Relaxed structures from a DFT study of interstitial C at the Si core of the basal 90° Shockley partial in SiC (P63mc)

They can include metastable forms and reference structures, such as a clean host or a free molecule. Learned potentials proposed many of the starting structures, and made any amorphous part.

The defect in the dipole's cell (C449Si448), relaxed in r2SCAN:
897
Lattice="19.5304 -20.1947 -1.4829 17.7455 20.1947 1.5496 0 0 12.3107" pbc="T T T"
C 7.014 -2.978 -0.084
Si 5.335 -2.252 -0.102
C 19.102 -17.97 -0.025
Si 20.9 -17.345 -0.029
C 20.982 -15.451 -0.007
C 15.687 -15.427 -0.005
Si 17.461 -14.802 -0.002
Si 22.775 -14.826 -0.002
C 17.499 -12.908 0.016
C 22.815 -12.92 0.023
Si 15.737 -12.277 0.019
Si 21.042 -12.284 0.022
Si 26.389 -12.316 0.046
C 10.43 -10.415 0.026
C 15.738 -10.397 0.035
C 21.055 -10.388 0.039
Si 13.965 -9.78 0.036
Si 19.276 -9.758 0.041
Si 24.623 -9.746 0.047
C 8.651 -7.949 0.006
Si 10.424 -7.356 0.038
C 31.829 -5.331 0.041
Si 6.938 -4.851 -0.032
Si 28.197 -4.593 0.043
C 33.754 -2.82 0.008
C 28.195 -2.616 0.017
Si 31.991 -2.163 0
C 26.401 -10.399 0.052
C 13.945 -7.901 0.052
C 19.257 -7.86 0.058
C 24.623 -7.828 0.06
C 29.984 -7.845 0.062
Si 15.701 -7.259 0.059
Si 21.031 -7.225 0.061
Si 26.408 -7.178 0.061
C 10.416 -5.508 0.062
C 15.65 -5.375 0.082
C 20.982 -5.331 0.077
C 26.398 -5.257 0.073
Si 12.143 -4.82 0.083
Si 17.398 -4.727 0.084
Si 22.756 -4.681 0.077
C 12.086 -2.935 0.13
C 17.28 -2.835 0.104
C 22.648 -2.784 0.089
Si 15.483 -2.219 0.118
Si 20.809 -2.182 0.096
Si 26.249 -2.071 0.109
C 15.25 -0.335 0.144
C 20.58 -0.298 0.113
Si 18.768 0.325 0.113
Si 10.323 -2.408 0.155
Si 13.424 0.277 0.193
Si 24.041 0.382 0.17
C 25.836 -0.21 0.307
C 9.897 -0.575 0.451
C 8.31 -0.558 1.1
C 4.44 -2.874 1.45
Si 7.893 -2.391 1.442
C 2.931 -0.317 1.418
C 29.625 -0.199 1.35
Si 4.759 0.293 1.368
C 4.936 2.184 1.432
Si 6.776 2.767 1.439
Si 18.242 -17.334 1.517
C 23.655 -15.471 1.533
C 18.326 -15.442 1.534
Si 14.83 -14.779 1.537
Si 20.108 -14.812 1.536
Si 7.77 -7.348 1.538
C 7.783 -5.493 1.521
C 31.011 -2.767 1.546
Si 2.716 -2.213 1.455
Si 34.679 -2.189 1.54
Si 29.22 -2.059 1.519
C 34.887 -0.294 1.514
Si 36.686 0.332 1.515
Si 31.416 0.379 1.456
C 31.586 2.27 1.518
Si 33.359 2.879 1.526
Si 28.164 3.023 1.539
C 6.818 4.675 1.495
C 28.175 4.871 1.549
Si 29.946 5.45 1.548
Si 10.434 10.427 1.548
C 15.804 12.307 1.534
C 21.102 12.287 1.535
Si 17.587 12.932 1.53
Si 22.873 12.891 1.536
Si 12.25 12.963 1.536
C 17.649 14.824 1.51
C 22.911 14.766 1.512
Si 14.111 15.477 1.513
Si 19.439 15.453 1.504
C 19.559 17.35 1.474
Si 17.815 17.995 1.478
C 14.856 -12.896 1.555
C 20.151 -12.912 1.557
C 25.488 -12.946 1.577
Si 13.091 -12.273 1.557
Si 18.383 -12.282 1.559
Si 23.713 -12.294 1.567
C 13.089 -10.407 1.571
C 18.391 -10.393 1.576
C 23.728 -10.388 1.582
Si 11.315 -9.807 1.568
Si 16.616 -9.765 1.578
Si 21.945 -9.752 1.582
Si 27.294 -9.75 1.593
C 11.305 -7.945 1.578
C 16.593 -7.875 1.595
C 21.934 -7.847 1.598
C 27.302 -7.822 1.599
Si 13.058 -7.299 1.593
Si 18.357 -7.241 1.6
Si 23.713 -7.206 1.6
Si 29.088 -7.179 1.593
C 13.023 -5.425 1.618
C 18.302 -5.353 1.618
C 23.674 -5.306 1.615
C 29.104 -5.245 1.586
Si 9.546 -4.917 1.602
Si 14.757 -4.753 1.626
Si 20.062 -4.711 1.619
Si 30.935 -4.668 1.572
Si 25.456 -4.644 1.618
C 19.942 -2.818 1.633
C 25.361 -2.742 1.644
Si 18.129 -2.2 1.641
Si 23.494 -2.152 1.643
C 10.508 2.083 1.647
C 15.932 2.202 1.643
C 21.238 2.236 1.632
C 26.424 2.4 1.634
Si 12.301 2.767 1.644
Si 17.692 2.84 1.63
Si 22.974 2.887 1.631
C 12.235 4.67 1.602
C 17.609 4.728 1.604
C 22.912 4.771 1.604
Si 8.625 5.285 1.561
Si 14.018 5.33 1.6
Si 19.371 5.371 1.599
Si 24.654 5.445 1.595
C 8.636 7.216 1.555
C 13.992 7.236 1.577
C 19.336 7.263 1.579
C 24.639 7.311 1.578
C 29.953 7.319 1.565
Si 12.205 7.859 1.569
Si 17.556 7.882 1.576
Si 22.865 7.904 1.577
Si 28.179 7.923 1.567
C 12.211 9.77 1.552
C 17.551 9.772 1.557
C 22.856 9.774 1.562
Si 15.777 10.406 1.552
Si 21.088 10.402 1.555
Si 26.399 10.384 1.566
C 9.56 -3.087 1.666
C 14.655 -2.86 1.656
Si 12.87 -2.261 1.678
C 17.912 -0.315 1.651
C 23.205 -0.272 1.687
Si 16.101 0.309 1.671
Si 21.406 0.344 1.659
C 12.576 -0.379 1.76
Si 10.704 0.184 1.89
Si 26.619 0.554 1.877
Si 7.492 0.207 2.748
Si 28.825 0.547 2.841
C 5.621 -0.359 2.878
Si 20.898 -17.345 3.049
Si 6.938 -4.851 3.046
C 7.014 -2.978 2.994
Si 5.336 -2.252 2.976
C 32.229 -0.267 3.014
Si 2.073 0.322 2.967
Si 34.032 0.346 3.044
C 7.684 2.104 2.968
C 2.239 2.213 2.988
Si 4.054 2.826 2.98
Si 5.929 5.332 3.035
C 20.293 14.809 3.047
Si 22.073 15.424 3.043
Si 16.785 15.464 3.047
C 16.904 17.361 3.024
C 19.099 -17.971 3.053
C 20.981 -15.451 3.071
C 15.684 -15.428 3.073
Si 17.459 -14.803 3.076
Si 22.774 -14.826 3.076
C 17.498 -12.909 3.094
C 22.814 -12.921 3.101
Si 15.735 -12.278 3.097
Si 21.042 -12.285 3.1
Si 26.389 -12.316 3.123
C 10.429 -10.417 3.104
C 15.737 -10.398 3.113
C 21.054 -10.389 3.117
C 26.401 -10.398 3.129
Si 13.965 -9.781 3.114
Si 19.275 -9.759 3.119
Si 24.622 -9.747 3.125
C 8.651 -7.95 3.084
C 13.945 -7.902 3.13
C 19.255 -7.862 3.136
C 24.62 -7.829 3.138
C 29.979 -7.832 3.133
Si 10.424 -7.356 3.116
Si 15.701 -7.259 3.137
Si 21.027 -7.228 3.139
Si 26.405 -7.179 3.14
C 10.416 -5.508 3.139
C 31.821 -5.323 3.113
Si 28.186 -4.581 3.119
C 33.741 -2.815 3.082
C 28.173 -2.604 3.09
Si 31.971 -2.156 3.073
C 34.202 2.237 3.064
C 29.002 2.394 3.059
Si 9.543 2.691 3.138
Si 30.764 2.94 3.061
C 9.526 4.624 3.118
C 14.932 4.709 3.144
C 20.266 4.744 3.141
C 25.536 4.842 3.133
C 30.809 4.814 3.083
Si 11.318 5.294 3.132
Si 16.705 5.354 3.139
Si 22.019 5.393 3.135
Si 27.295 5.469 3.097
C 11.31 7.216 3.11
C 16.67 7.252 3.118
C 21.991 7.277 3.118
C 27.292 7.328 3.105
Si 9.53 7.861 3.095
Si 14.884 7.871 3.113
Si 20.215 7.89 3.115
Si 25.518 7.92 3.113
C 9.538 9.781 3.085
C 14.884 9.769 3.094
C 20.207 9.772 3.097
C 25.512 9.779 3.106
Si 13.108 10.411 3.089
Si 18.438 10.406 3.092
Si 23.738 10.392 3.098
C 13.134 12.321 3.076
C 18.46 12.301 3.072
C 23.742 12.263 3.08
Si 14.925 12.941 3.071
Si 20.236 12.921 3.07
C 14.985 14.836 3.054
C 15.65 -5.375 3.16
C 20.974 -5.336 3.156
C 26.39 -5.258 3.151
Si 12.143 -4.819 3.161
Si 17.399 -4.727 3.162
Si 22.744 -4.691 3.158
C 12.087 -2.935 3.208
C 17.283 -2.834 3.182
C 22.62 -2.798 3.176
Si 10.323 -2.408 3.233
Si 15.485 -2.219 3.195
Si 20.791 -2.184 3.176
Si 26.225 -2.078 3.191
C 15.253 -0.334 3.221
C 20.547 -0.301 3.184
Si 18.752 0.325 3.187
Si 24.019 0.376 3.239
C 13.241 2.169 3.195
C 18.593 2.218 3.171
C 23.853 2.27 3.174
Si 15.014 2.817 3.178
Si 20.341 2.859 3.163
Si 25.556 2.982 3.161
C 25.818 -0.22 3.349
Si 13.425 0.277 3.271
C 9.898 -0.575 3.528
C 8.31 -0.558 4.178
C 29.59 -0.193 4.436
Si 4.76 0.293 4.446
C 4.44 -2.874 4.527
Si 7.893 -2.391 4.519
Si 2.717 -2.213 4.532
C 2.933 -0.317 4.495
Si 31.392 0.382 4.536
C 4.937 2.184 4.51
Si 6.776 2.767 4.517
C 18.008 19.892 4.535
Si 18.238 -17.335 4.595
C 23.655 -15.471 4.611
C 18.324 -15.443 4.612
Si 14.827 -14.782 4.615
Si 20.107 -14.812 4.614
C 14.854 -12.899 4.632
C 20.15 -12.913 4.635
Si 13.089 -12.277 4.635
Si 18.382 -12.283 4.637
Si 23.713 -12.294 4.645
C 13.088 -10.409 4.649
Si 11.315 -9.807 4.646
Si 7.77 -7.348 4.616
C 7.783 -5.493 4.599
Si 30.93 -4.666 4.648
C 30.999 -2.763 4.621
Si 34.672 -2.188 4.615
Si 29.205 -2.058 4.599
C 34.872 -0.293 4.588
Si 36.679 0.332 4.591
C 31.577 2.27 4.595
Si 33.354 2.878 4.604
Si 28.16 3.018 4.614
C 6.818 4.675 4.572
C 28.172 4.865 4.628
Si 8.625 5.285 4.638
Si 29.944 5.447 4.626
C 8.635 7.215 4.633
C 29.952 7.316 4.642
Si 12.203 7.86 4.647
Si 28.179 7.92 4.646
C 12.208 9.773 4.63
C 17.551 9.772 4.634
C 22.856 9.773 4.639
Si 10.432 10.433 4.623
Si 15.778 10.406 4.63
Si 21.088 10.402 4.633
Si 26.399 10.383 4.644
C 15.805 12.307 4.612
C 21.102 12.287 4.613
Si 17.588 12.932 4.608
Si 22.874 12.89 4.613
Si 12.248 12.969 4.611
C 17.65 14.824 4.588
C 22.912 14.766 4.59
Si 14.106 15.481 4.588
Si 19.439 15.453 4.582
C 19.559 17.35 4.552
Si 17.816 17.995 4.556
C 25.488 -12.946 4.655
C 18.39 -10.394 4.654
C 23.727 -10.388 4.66
Si 16.616 -9.766 4.656
Si 21.945 -9.753 4.66
Si 27.294 -9.749 4.671
C 11.305 -7.946 4.655
C 16.593 -7.876 4.674
C 21.932 -7.848 4.676
C 27.3 -7.82 4.677
Si 13.058 -7.299 4.671
Si 18.357 -7.241 4.678
Si 23.712 -7.207 4.68
Si 29.086 -7.177 4.669
C 13.024 -5.425 4.696
C 18.302 -5.353 4.698
C 23.67 -5.307 4.695
C 29.099 -5.241 4.659
Si 9.546 -4.917 4.679
Si 14.757 -4.753 4.703
Si 20.061 -4.71 4.7
Si 25.451 -4.648 4.698
C 9.56 -3.087 4.743
C 14.655 -2.86 4.733
C 19.94 -2.816 4.719
C 25.346 -2.749 4.72
Si 18.128 -2.199 4.723
Si 23.476 -2.154 4.719
C 17.912 -0.314 4.734
C 23.145 -0.278 4.732
Si 21.371 0.344 4.721
C 10.508 2.083 4.725
C 15.931 2.202 4.721
C 21.227 2.238 4.704
C 26.416 2.398 4.701
Si 12.301 2.767 4.722
Si 17.691 2.84 4.708
Si 22.96 2.893 4.698
C 12.235 4.67 4.68
C 17.609 4.728 4.682
C 22.908 4.775 4.676
Si 14.018 5.33 4.678
Si 19.371 5.371 4.677
Si 24.651 5.447 4.664
C 13.991 7.237 4.655
C 19.336 7.262 4.657
C 24.638 7.312 4.653
Si 17.556 7.881 4.653
Si 22.864 7.904 4.653
Si 12.871 -2.261 4.756
C 12.577 -0.379 4.838
Si 16.1 0.309 4.752
Si 26.575 0.551 4.919
Si 10.705 0.184 4.968
Si 7.493 0.207 5.826
C 5.621 -0.359 5.956
Si 2.073 0.321 6.043
Si 28.789 0.532 5.954
C 7.684 2.104 6.046
C 19.099 -17.971 6.129
Si 20.898 -17.346 6.126
C 20.981 -15.451 6.149
Si 6.938 -4.851 6.123
C 7.014 -2.978 6.071
Si 5.336 -2.253 6.054
Si 31.968 -2.159 6.149
C 32.212 -0.267 6.093
Si 34.021 0.345 6.122
C 2.239 2.213 6.065
C 34.195 2.235 6.142
C 28.994 2.381 6.137
Si 4.054 2.826 6.057
Si 30.756 2.933 6.14
Si 5.929 5.332 6.112
C 13.133 12.322 6.15
C 18.461 12.301 6.15
Si 14.925 12.942 6.146
Si 20.236 12.921 6.147
C 14.983 14.838 6.129
C 20.293 14.809 6.125
Si 22.074 15.424 6.12
Si 16.783 15.465 6.123
C 16.899 17.363 6.099
C 15.682 -15.431 6.151
Si 17.458 -14.804 6.154
Si 22.774 -14.827 6.154
C 17.497 -12.91 6.172
C 22.814 -12.921 6.178
Si 15.734 -12.28 6.175
Si 21.042 -12.285 6.178
Si 26.389 -12.316 6.201
C 10.43 -10.417 6.181
C 15.737 -10.4 6.191
C 21.055 -10.389 6.195
C 26.401 -10.399 6.206
Si 13.965 -9.781 6.191
Si 19.276 -9.758 6.197
Si 24.622 -9.746 6.203
C 8.651 -7.95 6.161
C 13.945 -7.902 6.207
C 19.257 -7.861 6.214
C 24.621 -7.828 6.216
C 29.982 -7.841 6.203
Si 10.424 -7.356 6.194
Si 15.701 -7.259 6.215
Si 21.03 -7.226 6.218
Si 26.405 -7.178 6.22
C 10.416 -5.508 6.217
C 15.65 -5.375 6.238
C 20.978 -5.332 6.236
C 26.39 -5.255 6.231
C 31.823 -5.325 6.185
Si 12.143 -4.819 6.239
Si 17.398 -4.726 6.241
Si 22.75 -4.684 6.243
Si 28.186 -4.585 6.199
C 33.74 -2.814 6.156
C 28.168 -2.603 6.171
C 23.833 2.281 6.242
Si 9.543 2.691 6.216
Si 20.34 2.859 6.243
Si 25.534 3.004 6.214
C 9.526 4.624 6.195
C 14.932 4.709 6.222
C 20.267 4.745 6.219
C 30.804 4.808 6.161
C 25.531 4.851 6.204
Si 11.318 5.294 6.209
Si 16.705 5.354 6.217
Si 22.019 5.396 6.213
Si 27.297 5.461 6.177
C 11.31 7.216 6.188
C 16.67 7.252 6.195
C 21.991 7.278 6.195
C 27.294 7.322 6.184
Si 9.53 7.861 6.172
Si 14.884 7.871 6.191
Si 20.215 7.89 6.193
Si 25.518 7.916 6.191
C 9.538 9.782 6.16
C 14.884 9.77 6.171
C 20.207 9.772 6.175
C 25.512 9.776 6.184
Si 13.107 10.412 6.165
Si 18.438 10.406 6.17
Si 23.739 10.39 6.176
C 23.742 12.262 6.157
C 12.087 -2.935 6.285
C 17.282 -2.833 6.262
C 22.633 -2.787 6.268
Si 10.323 -2.408 6.311
Si 15.484 -2.219 6.274
Si 20.797 -2.18 6.262
Si 26.211 -2.078 6.259
C 15.252 -0.334 6.301
C 20.558 -0.296 6.273
C 25.655 -0.232 6.308
Si 13.425 0.277 6.349
Si 18.756 0.326 6.272
Si 23.919 0.385 6.267
C 13.242 2.169 6.274
C 18.593 2.219 6.25
Si 15.014 2.818 6.256
C 9.898 -0.575 6.606
C 8.31 -0.558 7.256
Si 4.759 0.293 7.523
C 4.44 -2.874 7.605
Si 7.893 -2.391 7.597
Si 2.716 -2.213 7.609
C 2.932 -0.317 7.572
C 29.562 -0.199 7.553
Si 31.382 0.378 7.624
C 4.936 2.184 7.587
Si 6.776 2.767 7.594
C 6.818 4.675 7.65
C 19.558 17.35 7.628
Si 17.814 17.995 7.632
C 18.007 19.891 7.609
Si 18.241 -17.335 7.671
C 23.655 -15.471 7.688
C 18.325 -15.443 7.689
Si 14.824 -14.788 7.693
Si 20.108 -14.812 7.691
C 14.852 -12.902 7.71
C 20.151 -12.912 7.712
C 25.488 -12.946 7.732
Si 13.09 -12.276 7.711
Si 18.383 -12.283 7.714
Si 23.713 -12.294 7.723
C 13.089 -10.409 7.725
C 18.391 -10.393 7.732
C 23.728 -10.388 7.738
Si 11.315 -9.807 7.723
Si 16.616 -9.765 7.733
Si 27.294 -9.752 7.748
Si 21.947 -9.75 7.738
C 11.305 -7.946 7.733
Si 7.77 -7.348 7.694
Si 13.057 -7.299 7.748
Si 29.092 -7.191 7.739
C 7.783 -5.493 7.677
C 29.114 -5.274 7.724
Si 30.935 -4.675 7.723
C 31.013 -2.772 7.693
Si 34.673 -2.19 7.69
Si 29.211 -2.088 7.697
C 34.878 -0.295 7.659
Si 36.681 0.331 7.665
Si 26.319 0.614 7.75
C 31.569 2.266 7.677
Si 33.349 2.875 7.684
Si 28.162 2.988 7.696
C 28.17 4.845 7.711
Si 8.625 5.285 7.716
Si 24.653 5.443 7.749
Si 29.94 5.439 7.706
C 8.635 7.216 7.71
C 13.992 7.237 7.732
C 19.337 7.263 7.735
C 24.639 7.309 7.733
C 29.95 7.311 7.721
Si 12.204 7.86 7.724
Si 17.556 7.881 7.731
Si 22.865 7.902 7.732
Si 28.179 7.92 7.723
C 12.21 9.771 7.706
C 17.551 9.772 7.712
C 22.857 9.772 7.717
Si 10.434 10.429 7.697
Si 15.777 10.406 7.707
Si 21.089 10.401 7.711
Si 26.399 10.382 7.722
C 15.804 12.307 7.688
C 21.102 12.287 7.69
Si 17.587 12.932 7.685
Si 22.874 12.89 7.691
Si 12.248 12.966 7.685
C 17.649 14.824 7.665
C 22.912 14.766 7.668
Si 14.105 15.481 7.663
Si 19.439 15.453 7.659
C 16.593 -7.875 7.751
C 21.937 -7.844 7.753
C 27.303 -7.827 7.752
Si 18.358 -7.24 7.756
Si 23.718 -7.201 7.758
C 13.023 -5.425 7.773
C 18.303 -5.352 7.775
C 23.686 -5.296 7.775
Si 9.546 -4.917 7.757
Si 14.757 -4.753 7.781
Si 20.063 -4.708 7.779
Si 25.474 -4.63 7.788
C 9.56 -3.087 7.821
C 14.654 -2.86 7.811
C 19.941 -2.815 7.799
C 25.39 -2.712 7.815
Si 12.87 -2.261 7.834
Si 18.129 -2.199 7.802
Si 23.509 -2.136 7.813
C 17.915 -0.314 7.815
C 23.185 -0.257 7.84
Si 16.102 0.309 7.831
Si 21.392 0.349 7.819
C 10.508 2.083 7.803
C 15.932 2.202 7.8
C 21.23 2.241 7.786
C 26.398 2.419 7.757
Si 12.301 2.767 7.8
Si 17.693 2.84 7.787
Si 22.959 2.904 7.781
C 12.235 4.67 7.757
C 17.61 4.728 7.761
C 22.909 4.781 7.754
Si 14.018 5.33 7.756
Si 19.373 5.371 7.756
C 12.576 -0.379 7.915
Si 10.704 0.185 8.046
C 27.218 -0.337 8.9
Si 7.492 0.207 8.903
C 5.62 -0.359 9.033
C 7.014 -2.978 9.149
Si 5.335 -2.252 9.131
Si 2.073 0.321 9.12
Si 28.861 0.457 9.145
C 7.684 2.104 9.123
C 2.239 2.213 9.142
Si 4.054 2.826 9.134
C 19.101 -17.971 9.207
Si 20.899 -17.345 9.203
C 20.982 -15.451 9.226
C 15.685 -15.429 9.228
Si 17.46 -14.803 9.231
Si 22.775 -14.826 9.231
C 17.498 -12.909 9.249
C 8.651 -7.95 9.239
Si 6.938 -4.851 9.201
C 33.747 -2.819 9.235
Si 31.978 -2.165 9.226
C 32.238 -0.273 9.164
Si 34.035 0.342 9.195
C 34.2 2.234 9.217
C 28.969 2.335 9.233
Si 30.744 2.917 9.225
C 30.798 4.796 9.241
Si 5.929 5.332 9.19
Si 9.531 7.861 9.249
C 9.539 9.782 9.238
C 14.884 9.769 9.249
Si 13.107 10.411 9.243
Si 18.438 10.406 9.247
C 13.132 12.321 9.226
C 18.46 12.301 9.227
C 23.742 12.262 9.235
Si 14.924 12.941 9.223
Si 20.236 12.921 9.225
C 14.982 14.837 9.205
C 20.293 14.809 9.202
Si 22.073 15.424 9.198
Si 16.783 15.464 9.2
C 16.9 17.362 9.176
C 22.815 -12.92 9.256
Si 15.735 -12.279 9.251
Si 21.043 -12.284 9.255
Si 26.389 -12.316 9.279
C 10.43 -10.416 9.259
C 15.737 -10.399 9.267
C 21.056 -10.387 9.273
C 26.401 -10.4 9.284
Si 13.965 -9.781 9.268
Si 19.276 -9.757 9.274
Si 24.623 -9.746 9.281
C 13.945 -7.902 9.285
C 19.258 -7.86 9.291
C 24.624 -7.83 9.293
C 29.981 -7.841 9.286
Si 10.424 -7.356 9.271
Si 15.701 -7.259 9.293
Si 21.032 -7.223 9.295
Si 26.41 -7.182 9.296
C 10.416 -5.508 9.294
C 15.65 -5.375 9.315
C 20.982 -5.33 9.312
C 26.413 -5.268 9.307
C 31.825 -5.331 9.265
Si 12.143 -4.819 9.316
Si 17.398 -4.726 9.318
Si 22.755 -4.679 9.318
Si 28.238 -4.646 9.287
C 17.281 -2.834 9.339
C 22.639 -2.784 9.339
C 28.288 -2.765 9.271
Si 20.805 -2.18 9.338
Si 26.427 -2.043 9.281
C 18.597 2.219 9.33
C 23.832 2.304 9.325
Si 9.543 2.691 9.294
Si 15.015 2.818 9.334
Si 20.345 2.86 9.324
Si 25.547 2.981 9.329
C 9.526 4.624 9.273
C 14.932 4.709 9.3
C 20.269 4.745 9.299
C 25.539 4.839 9.287
Si 11.318 5.294 9.287
Si 16.705 5.355 9.295
Si 22.022 5.394 9.295
Si 27.298 5.465 9.255
C 11.31 7.216 9.265
C 16.67 7.252 9.273
C 21.992 7.277 9.275
C 27.293 7.325 9.259
Si 14.884 7.871 9.268
Si 20.216 7.889 9.271
Si 25.519 7.917 9.268
C 20.207 9.772 9.253
C 25.512 9.777 9.261
Si 23.739 10.39 9.254
C 12.086 -2.935 9.363
Si 10.323 -2.408 9.388
Si 15.484 -2.219 9.352
C 15.252 -0.334 9.379
C 20.568 -0.296 9.357
Si 13.425 0.277 9.427
Si 18.763 0.326 9.352
Si 24.031 0.429 9.366
C 13.242 2.169 9.351
C 25.797 -0.098 9.597
C 9.897 -0.575 9.684
C 8.31 -0.558 10.333
C 2.931 -0.317 10.65
C 29.691 -0.237 10.643
Si 4.759 0.293 10.601
Si 18.244 -17.334 10.749
C 4.44 -2.874 10.682
Si 7.893 -2.391 10.675
Si 2.716 -2.213 10.687
C 34.883 -0.295 10.739
Si 36.685 0.332 10.743
Si 31.445 0.367 10.714
C 4.936 2.184 10.665
Si 6.776 2.767 10.672
C 6.818 4.675 10.727
C 17.649 14.824 10.742
C 22.911 14.766 10.745
Si 14.107 15.478 10.742
Si 19.438 15.453 10.736
C 19.558 17.35 10.706
Si 17.814 17.995 10.709
C 18.007 19.891 10.685
C 23.655 -15.471 10.766
C 18.327 -15.442 10.766
Si 14.831 -14.779 10.77
Si 20.109 -14.811 10.769
C 14.856 -12.896 10.788
C 20.151 -12.912 10.79
C 25.488 -12.946 10.81
Si 13.092 -12.273 10.79
Si 18.383 -12.282 10.791
Si 23.713 -12.294 10.8
C 13.089 -10.407 10.804
C 18.391 -10.393 10.809
C 23.728 -10.388 10.815
Si 11.315 -9.807 10.801
Si 16.616 -9.765 10.81
Si 27.294 -9.752 10.827
Si 21.948 -9.749 10.815
C 11.305 -7.945 10.81
C 16.593 -7.875 10.828
C 21.939 -7.842 10.831
C 27.304 -7.828 10.834
Si 7.769 -7.348 10.771
Si 13.057 -7.299 10.825
Si 18.358 -7.24 10.833
Si 23.721 -7.198 10.834
Si 29.095 -7.197 10.835
C 7.783 -5.493 10.754
C 23.691 -5.292 10.848
C 29.123 -5.286 10.835
Si 9.546 -4.917 10.835
Si 30.946 -4.686 10.81
Si 25.484 -4.622 10.844
C 31.041 -2.788 10.789
C 25.43 -2.708 10.847
Si 34.677 -2.19 10.77
Si 29.257 -2.109 10.764
C 31.584 2.263 10.754
Si 33.357 2.877 10.759
Si 28.163 3.025 10.783
C 12.235 4.67 10.835
C 17.61 4.728 10.838
C 22.912 4.778 10.84
C 28.177 4.872 10.784
Si 8.625 5.285 10.794
Si 14.018 5.33 10.833
Si 19.373 5.371 10.834
Si 24.657 5.442 10.828
Si 29.946 5.449 10.784
C 8.636 7.216 10.788
C 13.992 7.237 10.81
C 19.337 7.262 10.813
C 24.64 7.309 10.81
C 29.954 7.318 10.798
Si 12.204 7.859 10.802
Si 17.556 7.882 10.809
Si 22.866 7.902 10.81
Si 28.18 7.922 10.8
C 12.21 9.771 10.784
C 17.551 9.772 10.79
C 22.857 9.772 10.795
Si 10.434 10.429 10.777
Si 15.777 10.406 10.784
Si 21.089 10.401 10.788
Si 26.399 10.383 10.799
C 15.803 12.307 10.766
C 21.102 12.287 10.768
Si 17.587 12.932 10.763
Si 22.874 12.89 10.769
Si 12.248 12.963 10.764
C 13.023 -5.425 10.851
C 18.303 -5.353 10.852
Si 14.756 -4.753 10.858
Si 20.064 -4.709 10.854
C 9.56 -3.087 10.899
C 14.654 -2.86 10.889
C 19.942 -2.816 10.872
Si 12.87 -2.261 10.911
Si 18.13 -2.2 10.878
Si 23.541 -2.135 10.86
C 17.916 -0.315 10.891
C 23.243 -0.255 10.907
Si 16.102 0.309 10.908
Si 21.424 0.348 10.89
C 10.508 2.083 10.88
C 15.933 2.202 10.877
C 21.239 2.239 10.866
C 26.423 2.433 10.876
Si 12.301 2.767 10.877
Si 17.694 2.84 10.865
Si 22.97 2.898 10.868
C 12.575 -0.379 10.993
Si 10.704 0.185 11.123
Si 26.596 0.606 11.161
Si 7.492 0.207 11.981
C 5.62 -0.359 12.111
Si 28.843 0.538 12.083
Si 2.073 0.321 12.198
C 7.683 2.104 12.201
C 2.239 2.213 12.22
Si 4.054 2.827 12.212
C 32.266 -0.274 12.256
Si 34.05 0.344 12.281
C 34.206 2.236 12.296
C 29.009 2.393 12.297
Si 30.767 2.94 12.298
C 30.811 4.814 12.317
Si 5.929 5.332 12.268
Si 27.297 5.472 12.331
C 11.311 7.216 12.343
C 27.293 7.33 12.338
Si 9.531 7.861 12.328
Si 14.884 7.871 12.346
Si 20.216 7.89 12.349
Si 25.518 7.918 12.346
C 9.54 9.781 12.318
C 14.884 9.769 12.327
C 20.207 9.772 12.33
C 25.512 9.778 12.339
Si 13.107 10.41 12.321
Si 18.438 10.406 12.325
Si 23.738 10.391 12.331
C 13.132 12.321 12.307
C 18.46 12.301 12.305
C 23.742 12.263 12.313
Si 14.924 12.94 12.302
Si 20.236 12.921 12.303
C 14.983 14.836 12.285
C 20.292 14.809 12.28
Si 22.073 15.424 12.275
Si 16.784 15.464 12.278
C 16.903 17.361 12.255
C 13.241 2.169 12.428
C 18.599 2.218 12.406
C 23.857 2.275 12.409
Si 9.543 2.691 12.371
Si 15.014 2.818 12.411
Si 20.347 2.857 12.401
Si 25.556 2.994 12.411
C 9.526 4.624 12.351
C 14.932 4.709 12.377
C 20.269 4.744 12.376
C 25.537 4.849 12.371
Si 11.318 5.294 12.364
Si 16.705 5.355 12.372
Si 22.022 5.394 12.373
C 16.67 7.253 12.351
C 21.992 7.277 12.353
C 18.007 19.891 13.765
